[WC] Zr₂NbCN₂ (Immm): density of states within about 0.2 eV of the Fermi level = 0.333 states/eV per atom
[PBE] Zr₇C₃N₄ (C2/m), biaxial ε_∥ = +1.6%, (001) plane: volume = 12.8 Å³/atom